DFT results

Formula  Symmetry  Case  lab value  Theory  Remark  Result
intermetallic LaPd2In  #194  (10-10) slab, t_film = 12.0 Å  -  SevenNet-l3i5 (machine-learned potential)  -  surface energy 0.98 J/m²
actinium hydride AcH2  #225  (1 1 1) slab, t_film = 6.7 Å  -  DFT-PBEsol  -  work function 2.30 eV
indium gallium phosphide In5GaP6  #157  -  -  DFT-PBE  doubtful  static permittivity 14.9
titanium niobium nitride Ti2NbN3  #139  (0 0 1) slab, t_film = 6.4 Å  -  DFT-PBEsol  -  density of states within about 0.2 eV of the Fermi level 0.351 states/eV per atom
Li2WO4  Fd-3m  neutral O vacancy, 28-atom cell  undoped Li2WO4 (R-3): optical gap = 3.5 eV (indirect allowed Tauc fit, UV-Vis Kubelka-Munk Tauc plot)  DFT-PBE  -  theoretical widest gap near the Fermi level 2.058 eV; theoretical gap between filled and empty levels 2.058 eV
Sc2InAlGaN5  #12  -  -  SevenNet-l3i5 (machine-learned potential)  -  transverse speed of sound in a polycrystal 3.880 km/s; elastic Debye temperature 582.9 K
indium gallium telluride InGaTe2  #166  germanium atom occupying a gallium lattice site, substituted fraction x = 1/7  -  DFT-PBE  -  substitution energy 0.37 eV
zinc-blende AlP  F-43m  (110) surface, 7.8 Å film  bulk AlP (zincblende, F-43m): band gap = 2.45 eV (298 K, indirect)  HSE06@PBE  -  theoretical band gap 2.18 eV
Sn2S3Te  #46  neutral native sulfur interstitial, 24-atom cell, chemical potentials of the pure elements  -  MACE-MPA-0 (machine-learned potential)  -  defect formation energy 0.84 eV
TiSiO4  #65  -  -  DFT-PBEsol  -  hole mass (harmonic mean over directions) 1.782 m_e; shear modulus (Hill average) 149.6 GPa; Young's modulus (Hill average) 375.8 GPa; Poisson's ratio (Hill average) 0.256; longitudinal speed of sound in a polycrystal 10.36 km/s
intermetallic TiNi2Al3  #164  -  -  DFT-PBE  -  lattice constant a 2.786 Å; lattice constant c 12.51 Å; density 4.863 g/cm³; mean distance to the nearest neighbour 2.558 Å; shortest distance between two atoms 2.512 Å
HfNbCN  R3m  neutral Hf vacancy, 28-atom cell  -  LAK  -  density of states within about 0.4 eV of the Fermi level 0.234 states/eV per atom